formula  system  functional  shortest bond length C-H [Å]  longest bond length C-H [Å]  height above the adsorbate-free surface's top heavy atom [Å]
0.25 ML O(hcp)/Ru(0001)-(2×2)  C atom (bonded to 3 H and N; C-N 1.46 Å; one of 4 alike) of intact adsorbed ZrCp(NMe2)3, θ = 0.99 nm⁻²  r2SCAN+rVV10  1.09  1.10  2.6